First-principles data

AlPS4 in C2/m, 2D sheet, 3 layers by DFT (LDA) -> ionisation energy 6.28 eV